Ba₂ZnBi₂ (#72), vanadium incorporated on the Zn sublattice
functional: r2SCAN+rVV10 with HSE06 band edges
unpaired electron count at charge +1: 2
unpaired electron count at charge 0: 3

AgTaO3 (R-3c), Ta on Ag's site
functional: r2SCAN with HSE06 band edges
remark: further charges may be stable
(+4/+3) charge transition level above the VBM: 3.36 eV
(+4/+3) charge transition level below the CBM: 0.02 eV
(+3/+2) charge transition level above the VBM: 3.36 eV
(+3/+2) charge transition level below the CBM: 0.01 eV
(+2/+1) charge transition level above the VBM: 3.37 eV
(+2/+1) charge transition level below the CBM: 0.00 eV

bismuth diselenide (312̄) (#12), Se-terminated, with Se, Se and Bi beneath
functional: r2SCAN+rVV10
surface energy σ: 0.42 J m-2

MgW0.75Mo0.25O4 (P2/c), random alloy
functional: r2SCAN meta-GGA
mixing enthalpy: -0.1 meV atom⁻¹
regular-solution interaction parameter: -0.002 eV per shared site
volumetric mass density: 6.34 g/cm3
relative volume deviation from Vegard's law: 0.0 %